Calculated properties

formula	space group	system	theory	remark	result
bare W(110) surface	-	reaction [CH2O]* + HfCp2Me2 → Me* + [CH2O]Hf(C5H5)2Me* (HfCp2Me2 = bis(cyclopentadienyl)dimethylhafnium) at a full inhibitor layer of trimethoxy(propyl)silane (bound by Si(nPr)(OMe)3 → SiC5H13O2* + CH2O* + ½ H2; 2.0 per nm²), at a gas pressure of 10 Pa, in a 1.48 nm² simulation cell	transition-state theory on optB88-vdW//r2SCAN+rVV10	not checked against measurements; an unconfirmed saddle; with estimated vibrations	decadic logarithm of the rate coefficient in s⁻¹ for reaction out of the adsorbed state at 250 °C -4.3
an O vacancy near the interface of amorphous HfO2 on amorphous InGa3Zn2O8	-	0.7 Å into the amorphous InGa3Zn2O8 from interface 1, total charge +1, reaction: H in the O vacancy → the vacancy + H on a nearby anion	r²SCAN	one path at one site in one model; not checked against measurements	E_a (forward) 0.81 eV; activation energy of the reverse reaction 1.09 eV; total-energy change from initial to final state -0.29 eV
2H-MoSe2	P63/mmc	Br on Se's site	HSE	this method missed its lab check on levels	zero-phonon energy for hole capture at a centre of charge 0 0.93 eV; Franck–Condon shift for hole capture at charge 0 0.14 eV; mean phonon energy ħω for hole capture at q = 0 27 meV; lower bound on the HR factor for hole capture at charge 0 5.4; classical NMP hole-capture barrier (initial charge state 0) 1.06 eV; free-to-bound emission peak (radiative hole capture, initial q = 0) 0.78 eV
gas-phase dissociative electron attachment e⁻ + ZnEt(NEt2) → ZnEt + NEt2⁻	-	-	ωB97M-V//ωB97X-D3(BJ)	not checked against measurements	thermodynamic threshold energy at 0 K 2.35 eV
gas-phase reaction Si(OMe)3(OtBu) → Si(OMe)3 + OtBu	-	-	a collision-limit estimate on ωB97M(2)//PBE0-D3(BJ)	not checked against measurements	log10 of the upper-bound first-order rate constant (s⁻¹) in the high-pressure limit at 200 °C -38.1; log10 of the upper-bound first-order rate constant (s⁻¹) in the high-pressure limit at 300 °C -27.9; log10 of the upper-bound first-order rate constant (s⁻¹) in the high-pressure limit at 400 °C -20.7
HfO2:Sn (Pca2₁, Sn on 6.25% of cation sites)	-	(111) film with ε_xx = ε_yy = -2% in the film plane, one quasirandom Hf30Sn2O64 supercell, monodomain, index 1 for the long axis, index 3 for the polarization direction relative to fluorite	DFT-LDA	not checked against measurements	stiffness coefficient C44 99 GPa; stiffness coefficient C55 108 GPa; stiffness coefficient C66 152 GPa
tetragonal (P42/nmc) HfO2:Mg with Mg at a cation-site fraction of 3.12% and compensating V_O at an O-site fraction of 1.56%	-	Hf31MgO63 SQS supercell, one configuration, matched to the polar phase's (111) plane at +1% biaxial strain, own lowest-energy orientation	HSE06 on r2SCAN+rVV10 geometries	not checked against measurements; the tetragonal cell is distorted, and is tetragonal only on average	HOMO offset relative to the polar Pca2_1 film, with levels aligned at the anions -0.05 eV; ΔE_C relative to the polar Pca21 film (aligned at the anions) 0.53 eV
amorphous InGaZnO4 with a low mass density of 4.75 g cm⁻³	-	Zn atom (bonded to 4 O at 1.91 to 2.32 Å), non-defective cell, melt-quench realization 3	LAK on r2SCAN geometries	such values missed their lab check; a learned potential made the glass	C_Q(⁶⁷Zn) 35.4 MHz
gaseous SiCl2(NMe2)2	-	name: dichlorobis(dimethylamino)silane	ωB97M-V without VV10//ωB97X-D3(BJ)	not checked against measurements	static isotropic electronic polarizability α_iso 17.5 Å^3
a free-standing (100) film of 6 cation layers cut from cubic (fluorite, Fm-3m) CeO2	-	with 2 H2O taken up on each face per 29 Å² cell	LDA on r2SCAN+rVV10 geometries	not checked against measurements	energy relative to the bulk cubic (fluorite, Fm-3m) phase and free H2O at 0 K -85.4 meV per cation
hydrogenated amorphous silicon carbide (SiC:H) with 42% H (modelled as Si40C44H60)	-	reaction Si-Si + H2 → Si-H + H-Si of one molecule with one Si-Si bond, mean over 3 typical bonds	PBE0-D3(BJ) on r2SCAN+rVV10 geometries	barely checked against measurements; the glass is a bond-switching model; probably about 0.2 eV too low, to judge by coupled cluster on molecules; at some sites a higher saddle may lie on the way; at some sites the search may have missed a lower form	reaction barrier measured from the free molecule and the empty glass 3.02 eV
beta-Ga2O3	C2/m	interstitial H next to interstitial O, charge +1, at a 3-fold site of O, C1 symmetry, local vibrational mode: the 2nd highest of 4, a bend or wag of H across its bond to O	HSE06 at r2SCAN's lattice	-	harmonic wavenumber for a supercell of 80 lattice sites with single-k-point sampling 1292 cm⁻¹
coincidence interface of Mo(110) with Ta-terminated WC-type TaN(0001)	-	surface cell ratio 15:14, misorientation 0.4°, ε1 = 1.4% and ε2 = -0.7% in TaN	r²SCAN	an idealized interface	lowest formation energy of an interfacial Mo vacancy (against bulk Mo) 2.91 eV; lowest formation energy of an interfacial Mo interstitial (against bulk Mo) 5.31 eV
fluorinated monoclinic ZrO2(-111), with 18.0 F per nm²	-	reaction ZrH3* + F* → Zr vacancy + ZrH3F(g) at a top Zr atom (originally bonded to already come out onto the surface, 6.4 Å from its site, and has 6 F), in a rebuilt form of the surface, 1.33 nm² cell	HSE06-D3(BJ)//r2SCAN+rVV10	not checked against measurements; includes a rearrangement of the surface; the surface has many rebuilt forms, and lower ones may exist; the surface is metastable, as it has a lower form	etch product desorption energy 3.96 eV
Ru(0001), with a quarter layer of O in hcp hollows (2×2)	-	bis(ethylcyclopentadienyl)ruthenium adsorbed, 1.01 nm² cell	r2SCAN+rVV10	crowded by its periodic images	supercell dipole moment change due to adsorption, positive when the positive end points to the vacuum 0.68 e Å; ΔΦ_ads -1.21 eV; ΔE_ZPE of adsorption -0.03 eV; adsorption entropy from harmonic vibrational frequencies at 250 °C and 1 bar -191 J/(mol K)
the aqueous equilibrium [Fe(H2O)6]³⁺ + C3H3N2⁻ ⇌ [Fe(C3H4N2)(OH)(H2O)4]²⁺ + H2O	-	ligand, in any protonation state: imidazole	r2SCAN-D4/SMD//B3LYP-D4 with no outer waters	the same calculation in ωB97M-V/SMD missed its lab check; the method's mean absolute error on like measurements is 8.8 log units	log10 of the complex formation constant at 25 °C 31.7
B2 YCu	-	-	r2SCAN + Boltzmann transport with electron-phonon scattering	this method missed its lab check; the phonons aren't converged	intrinsic (phonon-limited) resistivity ρ at 295 K 18.6 uOhm cm; electron mean free path λ at 295 K, from the ρλ product and the phonon-limited resistivity 6.08 nm
OH-terminated a-WO3 (4.1 OH/nm²) as a model for tungsten native oxide	-	reaction [C4H12NSi]H* + MoCl5 → [C4H12NSi]MoCl4* + HCl at a full inhibitor layer of bis(dimethylamino)dimethylsilane (bound by SiMe2(NMe2)2 + 2 H* → SiC4H13N* + C2H7N; 2.0 per nm²), less one molecule per cell,, at a gas pressure of 10 Pa, in a 1.46 nm² simulation cell	transition-state theory on HSE06-D3(BJ)//r2SCAN+rVV10	not checked against measurements; from a constrained structure, not a true saddle; one patch of a glass that a learned potential made; with estimated vibrations	base-10 logarithm of the per-site net rate in s⁻¹ at 250 °C, assuming no competing reactions -19.7; base-10 logarithm of the per-site net rate in s⁻¹ at 400 °C, assuming no competing reactions -12.7; base-10 logarithm of the per-site net rate in s⁻¹ at 550 °C, assuming no competing reactions -10.1
Al1 Ir1	#221	fluorine diffusing interstitially, p(F2) = 1 bar, dilute-solution approximation, compound formation neglected	r2SCAN+rVV10 + harmonic transition-state theory on rescaled r2SCAN geometries and vibrations	not checked against measurements; the real crystal is probably full of vacancies, unlike this ideal one	common logarithm of the permeability coefficient in atoms per metre per second at 100 °C -14.6; common logarithm of the permeability coefficient in atoms per metre per second at 400 °C 0.0; common logarithm of the permeability coefficient in atoms per metre per second at 800 °C 6.8
amorphous Ga-Zn oxide (Ga:Zn = 1:2)	-	O vacancy (charge +1; the missing O was bonded to 4 Zn; nearest metals Zn at 1.8 Å, Zn at 2.2 Å, Zn at 2.2 Å, Zn at 2.5 Å and Zn at 3.3 Å)	r²SCAN	not checked against measurements; a learned potential made the glass; it may ionize in a larger cell; this form is never the stable one in HSE06	In, Ga and H hyperfine-induced ESR width (SD of the full spectrum about its centre) 5.3 mT; overall ESR hyperfine broadening from In, Ga and H nuclei (standard deviation σ, single dominant nucleus excluded) 3.4 mT; unpaired-spin participation ratio relative to the cell size (about 160 atoms) 0.109
AlN(0001), with NH2 on three in four of the top Al atoms and NH3 on the rest	-	reaction N-H* + MoF6 → N-MoF5* + HF, 1.00 nm² cell	ωB97M-V//r2SCAN+rVV10	r2SCAN+rVV10 missed its lab check on barriers; a lower path may exist; a proton moves first, over the path's highest saddle; other bonds change too; the polar slab has an unscreened field	transition-state energy (relative to the separated reactants, after a proton's move) -0.99 eV
O vacancy near the SiO2/polar-GaN interfaces	-	2.7 Å deep in a-SiO2 on N-face GaN (000-1), interface 2, 2 Si neighbours	r²SCAN	one site in one model; not converged with the cell's size; the same calculation in HSE06 missed its lab check	effective correlation energy U for defect charge q = +1 -1.38 eV
gaseous PH2Cl	-	-	PBE0-D3(BJ)	-	P-H bond length (central atom to ligand) 1.421 angstrom; P-Cl bond length (central atom to ligand) 2.064 angstrom; IAO atomic charge at the P centre 0.27 e; q_Bader(P), central atom 1.59 e
single Pt atom adsorbed on monolayer 1T-HfS2	-	reactive adsorption included	rev-vdW-DF2	the same calculation in r2SCAN+rVV10 missed its lab check; it reacts with the surface, and a lower structure may well be missing; the program warned about an electronic state	binding energy relative to the free atom (positive = bound) 4.61 eV
amorphous phase of In-Ga-Zn-O with 2:1:1 cation stoichiometry	-	In atom (bonded to 6 O; 3.43 Å from the defect) at an O vacancy holding two H (charge 0; as two H on metals; the missing O was bonded to 1 In, 1 Ga and 2 Zn; nearest metals In at 1.9 Å, Ga at 2.0 Å, Zn at 2.1 Å, Zn at 2.2 Å and Zn at 3.6 Å)	r²SCAN	not checked against measurements; a learned potential made the glass; with the core hole its sign may differ	initial-state In 1s core-level shift (CLS) from the mean In binding energy in the defect-free film -0.67 eV; initial-state In 1s core-level binding energy shift relative to the same atom in the defect-free structure 0.07 eV
gas-phase electron–SiH2ClBr collision process yielding the SiHClBr⁺ fragment ion, a neutral H atom and 2 free electrons	-	-	ωB97M-V//ωB97X-D3(BJ)	not checked against measurements	thermodynamic threshold energy at 0 K 11.47 eV
gas-phase dissociative ionization e⁻ + Zn(Me-amd)2 → Zn(Me-amd)⁺ + Me-amd + 2 e⁻	-	Me-amd: N,N'-dimethylacetamidinato	ωB97M-V//ωB97X-D3(BJ)	not checked against measurements	thermodynamic threshold energy at 0 K 10.24 eV
TS2 for cleavage of the In–P bond of the InP model cluster In(OH)2(H2O)-PH2 by HF in water	-	no further explicit waters, etchant at 1 mol/L, a path on which the metal first binds the new group; at this point: In-F forms and H transfer	B3LYP-D4/C-PCM	-	In–P distance to the leaving group 2.569 angstrom; imag. freq. (abs. value) 105 cm⁻¹; bond-forming In–F distance 2.720 angstrom; ∠(incoming group···central atom–leaving group) 65 deg
w-Ga0.75Sc0.25N:B with B at 16.7% of cation sites	-	0 GPa, Ga28Sc12B8N48 quasirandom supercell, single configuration	r2SCAN+rVV10	not checked against measurements	thickness-mode electromechanical coupling coefficient kt² 6.1 %
gas-phase reaction AlH2(dmap) → AlH(CH3N(CH3)CH2CH(CH2)O) + H2	-	dmap: 1-dimethylamino-2-propoxide	CCSD(T)//PBE0-D3(BJ)	not checked against measurements	enthalpy change for the reaction at 298 K 132.6 kJ mol⁻¹
α-quartz SiO2	-	Bi_Si defect, most favourable atomic arrangement for each defect charge	HSE	not checked against measurements	ΔE_f (q = +1, E_F = E_VBM) at a hydrostatic volume change ΔV/V_0 = -1.5% 14 meV; ΔE_f (q = +1, E_F = E_VBM) at a hydrostatic volume change ΔV/V_0 = +1.5% -6 meV; strain-induced shift in formation energy under -2% in-plane biaxial strain on (001), q = +1, E_F = E_VBM 18 meV; strain-induced shift in formation energy under +2% in-plane biaxial strain on (001), q = +1, E_F = E_VBM 6 meV; E_form(ε = -1%) − E_form(ε = 0), uniaxial σ ∥ [100], q = +1, E_F = E_V, lowest-energy orientation -21 meV; E_form(ε = +1%) − E_form(ε = 0), uniaxial σ ∥ [100], q = +1, E_F = E_V, lowest-energy orientation -4 meV
hydroxylated (0001) face of hexagonal La2O3 at an areal OH density of 10.0 nm⁻²	-	reaction O-H* + HfCl4 → O-HfCl3* + HCl, at a gas pressure of 10 Pa, in a 1.20 nm² simulation cell	transition-state theory on optB88-vdW//r2SCAN+rVV10	r2SCAN+rVV10 missed its lab check on sticking probabilities; a higher saddle may lie on the way; includes a rearrangement of the surface; other bonds change too; the saddle may be that of another motion; the slab has a lower form; the surface has many forms, and lower ones may exist; with estimated vibrations	Arrhenius activation energy E_a with the adsorbed state as initial state, T = 250 °C 1.25 eV; decadic logarithm of the rate coefficient in s⁻¹ for reaction out of the adsorbed state at 250 °C 0.8